SrSnS₂(100) (Pmn2₁, #31), 10.4 Å film
functional: r²SCAN
electron affinity: 3.2 eV

ordered BeSn₀.₅Si₀.₅P₂(100) (I-4, #82), 10.5 Å film
functional: r²SCAN
electron affinity: 5.0 eV

ordered Ge₀.₄Si₀.₆(001) (C2/c, #15), 6.2 Å film, hydrogen-capped
functional: PBEsol
electron affinity: 3.2 eV

LaCu₂F₆(110) (C2/m, #12), 3.7 Å film
functional: PBEsol
electron affinity: 5.1 eV

sodium tetraiodoaluminate(100) (I-4, #82), 14.3 Å film
functional: HISS+SOC
electron affinity: 2.3 eV

alpha-yttrium sulfide fluoride(100) (P4/nmm, #129), 9.3 Å film
functional: r2SCAN+D3(BJ)+SOC
electron affinity: 3.3 eV

NaPSe₃(110) (C2/m, #12), 12.0 Å film
functional: HSEsol
electron affinity: 3.9 eV

potassium difluoroiodate(100) (Pca2₁, #29), 4.1 Å film
functional: vdW-DF
electron affinity: 2.5 eV

PbCd₂SeTe₂(010) (Cm, #8), 9.0 Å film
functional: PBEsol
electron affinity: 3.6 eV

ordered Sc₀.₂In₀.₆Ga₀.₂N(11-20) (R3m, #160), 5.2 Å film
functional: PBEsol
electron affinity: 4.2 eV

NaAg₂AsO₄(100) (I-42m, #121), 9.9 Å film
functional: PBEsol
electron affinity: 5.0 eV

InSeO₃F(100) (P-1, #2), 8.2 Å film
functional: r²SCAN
electron affinity: 4.2 eV

MgSi₂O₅(001) (Cmcm, #63), 14.4 Å film
functional: HSE12s
electron affinity: 3.1 eV

ordered Ca₂NBr₀.₅I₀.₅(11-20) (R-3m, #166), 9.3 Å film
functional: r²SCAN
electron affinity: 1.9 eV

NaAlP₂Se₆, two-dimensional (2D) nanosheet
functional: PBEsol+D3(BJ)
electron affinity: 4.0 eV

ScIn2N3 (Immm), (010) surface, 9.3 Å film
functional: PBEsol
electron affinity: 3.5 eV

pyrite-type ruthenium disulphide(110), 7.9 Å film
functional: MS2
electron affinity: 4.5 eV

LiAgMoO₄(100) (I-4, #82), 5.0 Å film
functional: r2SCAN+rVV10
electron affinity: 3.7 eV

ordered BiSbS₀.₅Te₂.₅, neutral missing Te atom (v_Te) (site 3 of 5) in a sheet, 20-atom cell
functional: r²SCAN
remark: doubtful
electron affinity: 4.4 eV

SbAsTe₃ (Pnma, #62), two-dimensional (2D) nanosheet, 1 layer
functional: TASK
electron affinity: 3.6 eV

LuCuO₂(11-20) (R-3m, #166), 6.8 Å film
functional: PBEsol
electron affinity: 2.2 eV

GaSF, neutral missing S atom (v_S) in a sheet, 48-atom cell
functional: HSE06
remark: doubtful
electron affinity: 4.1 eV

MgZn₂O₃(010) (Pmn2₁, #31), 9.6 Å film
functional: LDA
electron affinity: 4.0 eV

Y₂VAsO₈(100) (I-4m2, #119), 3.5 Å film
functional: r²SCAN
electron affinity: 3.5 eV

Ag2SiTe3 (P21/c), (010) surface, 10.9 Å film
functional: r²SCAN
electron affinity: 4.1 eV

Cs₂SnBr₄I₂(100) (I4/mmm, #139), 7.9 Å film
functional: r²SCAN
electron affinity: 5.0 eV

ordered Hf₀.₅Ti₀.₅Te₂(110) (Imma, #74), 5.5 Å film
functional: WC
electron affinity: 4.8 eV

NaBeP(11-20) (P-6m2, #187), 9.1 Å film
functional: HSE06
electron affinity: 3.1 eV

AlBN₂(010) (Pc, #7), 5.6 Å film
functional: TM
electron affinity: 2.4 eV

CdHg₂STe₂(100) (Cmc2₁, #36), 13.3 Å film
functional: HSE06
electron affinity: 4.3 eV

Cs₂TeI₄(101) (I4/mmm, #139), 6.4 Å film
functional: WC
electron affinity: 3.3 eV

Ag₃Te(100) (I4/mmm, #139), 4.3 Å film
functional: r²SCAN
electron affinity: 3.8 eV